DFT results

HSE06@PBE predicts that Na2Be2O3 (P2_1/c) has a calculated bandgap of 6.18 eV.
revPBE+D3(BJ) predicts that GaB3N3P (Pmm2) has a calculated bandgap of 1.37 eV.
PBEsol+D3(BJ) predicts that Al2SeS (R3m) has a calculated bandgap of 1.06 eV.
rSCAN predicts that B2 WMo (Pm-3m) has a calculated bandgap of 0.00 eV.